Calculated properties

formula  space group  system  method  remark  result
AgSn4Se5(110) slab  I4/m, tetragonal  film thickness 6.5 Å  r2SCAN  -  vacuum work function 4.50 eV
Y2Fe3Si  P63/mmc  (10-10) surface, 13.2 Å film  HSE06  -  theoretical electronic band gap 0.00 eV
La5ZnPb3  P6_3/mcm, hexagonal  neutral antisite lanthanum on the zinc sublattice (La_Zn), 36-atom supercell, referenced to the pure elements  PET-OMat-S (machine-learned potential)  -  ΔEf 0.70 eV
antiperovskite Y3AlC  -  nitrogen replacing carbon (N_C), 1 out of 8  r2SCAN  -  theoretical gap between the highest occupied and lowest unoccupied levels 0.000 eV
CaLaNi4In2  Pmm2  neutral La vacancy, 32-atom cell  HSE06  -  electronic density of states near the Fermi level (within about 0.4 eV) 0.519 states/eV per atom
Ba2La6Te3S5  Imm2, orthorhombic  -  r2SCAN  doubtful: it includes the strain energy of another functional's geometry  enthalpy of mixing ΔH_mix from the Cmmm end members BaLa3Te4 and BaLa3S4 111.7 meV atom⁻¹
Hf2MoFe3  R-3m  neutral Hf-on-Fe antisite, 24-atom cell  r2SCAN  not the ground state  electronic density of states near the Fermi level (within about 0.4 eV) 0.705 states/eV per atom; spin polarisation in the vicinity of the Fermi level 20.33 %; total magnetic moment per cell 18.84 μ_B; largest on-site spin moment 2.447 μ_B
MnCo2Ge  Fm-3m, cubic  zinc replacing manganese (Zn_Mn), 1 out of 8  PBEsol  -  energy of substitution 0.43 eV
LuSeO3Cl  Pnma, orthorhombic  sulfur replacing oxygen (S_O) (2-fold site), 1 out of 12  HSE06  -  theoretical largest eigenvalue gap in the neighborhood of the Fermi level 4.900 eV; theoretical gap between the highest occupied and lowest unoccupied levels 4.900 eV
Ag2CuAl2  Fmmm  -  rVV10  -  electronic density of states near the Fermi level (within about 0.4 eV) 0.356 states/eV per atom
Ba3In2P4  C2/c, monoclinic  gallium replacing indium (Ga_In), 1 out of 8  r2SCAN  -  energy of substitution 0.00 eV
TaWC2(11-20) slab  P-6m2, hexagonal  film thickness 5.9 Å  HSEsol  -  vacuum work function 4.43 eV